Simulation summary

## ditantalum nitride (space group P-3m1), unsupported Ø 0.81 nm nanowire with [2-1-10] axial orientation, made, modeled as a periodic Ta8N4 cell of 12 atoms
r²SCAN results
fraction of bulk bonds broken in the ideal cut (bond cutoff 2.61 Å): 21 %
ratio of undercoordinated to total atoms Nuc/N_tot for the ideal bulk truncation: 58 %